{"formula": "(101)-oriented alpha-cristobalite SiO₂ with 4.9 Q3 Si-OH surface sites per nm²", "case": "band of the symmetric Si-C stretch of CH3 bonded to Si (mixed with the symmetric Si-O stretch of O bonded to two Si; one mode per cell) at the reacting site before the step O-SiMe3* + AlMe2(OiPr) → O-AlMe(OiPr)* + SiMe4 (earlier: SiMe3(NMe2) binds at O-H and loses NMe2 as HNMe2), simulation cell of 1.6 nm²", "xc": "r²SCAN+rVV10", "remark": "not checked against measurements; less sure, as it couples to atoms that were held", "infrared band strength per cell for out-of-plane polarisation [km/mol]": 5.9}